crystal, symmetry, method, remark, result
ZrIr₂Be₂, I4/mmm, r²SCAN, -, net magnetic moment μ 0.0 μB per atom
Rb₂CoPdCl₆, P4/mmm, r2SCAN+U+rVV10, -, theoretical density 3.83 g cm⁻³; ΔE vs. competing phases 12 meV/atom
ZnIn2I4, P21, r2SCAN+rVV10, -, formation energy per atom -0.6 eV per atom
BaCaSi, P4/nmm, GGA-PBE, -, average volume per atom 34 Å³/atom
NaIO₄, P2₁2₁2, HSE, -, calculated band gap 1.8 eV
MnP₄, C2/c, r2SCAN+rVV10, the magnetic order is undecided, "largest site-resolved magnetic moment 1.20 μB; magnetization 0.00 T; magnitude of the spin polarization at the Fermi level 0.0 %; lowest energy among non-FM spin configurations, referenced to FM -3 meV per magnetic atom"
TlCu₃S₂, P3̄m1, HSEsol, -, calculated band gap 1.6 eV
KTb₂CuSe₄, Cmcm, GGA-PBE, 4f levels left out, calculated band gap 0.9 eV
CuMnF₅, C2/c, r2SCAN+U+rVV10, -, average volume per atom 12 Å³/atom
ScVGe, I4/mmm, r²SCAN, -, theoretical density 5.48 g cm⁻³; cohesive energy of the solid 4.85 eV per atom; electronic DOS g(EF) 0.64 per eV per atom
GdBe2Si2, I4/mmm, r²SCAN, -, modulus of rigidity (G) 35.6 GPa; modulus of elasticity in tension 95 GPa
La2Cu2O5, C2/c, r²SCAN, -, largest site-resolved magnetic moment 0.52 μB; magnetization 0.00 T
Rb2Mn2HF5, Cm, r2SCAN+U, -, average volume per atom 15 Å³/atom
PdTiF8, C2, r²SCAN, -, ΔE for F₂ release 1.92 eV per molecule; first-step weight loss due to F₂ release 6.2 %
HfGeF₈, Cccm, r2SCAN+rVV10, -, formation energy per atom -3.3 eV per atom
CrO₂, Pnma, PBEsol+DMFT at 600 K, -, magnetic-ion share of the DMFT DOS at the gap edge where that share is smaller (0 if gapless or if a wide band sets the gap) 0.0 %; site-averaged persistent magnetic moment μ_Cr in DMFT 1.9 μB
Na₂LiFe₂O₅, P1, r²SCAN, -, theoretical density 3.39 g cm⁻³; ΔE vs. competing phases 96 meV/atom; cohesive energy of the solid 4.43 eV per atom
TbCuGe, P6̄m2, r²SCAN, 4f moments left out, net magnetic moment μ 0.0 μB per atom
Th₄Ir₄Pd₃Pt, Pmmm, r²SCAN, -, average volume per atom 20 Å³/atom
Mn₃Ni₅Be₈, I4/mmm, r2SCAN+rVV10, -, "largest site-resolved magnetic moment 3.34 μB; magnetization 0.00 T; magnitude of the spin polarization at the Fermi level 0.0 %; lowest energy among non-FM spin configurations, referenced to FM -40 meV per magnetic atom"
V₂F₅, C2, r2SCAN+U+rVV10, -, formation energy per atom -3.1 eV per atom
Y₂BiGaO₆, Cmc2₁, HSE, -, "calculated smallest direct band-gap energy Eg,dir 4.55 eV"
huntite CaMg₃(CO₃)₄, -, HSE, -, "calculated smallest direct band-gap energy Eg,dir 7.04 eV"
BaSr₅O₆, P4/mmm, HSE, -, calculated band gap 3.6 eV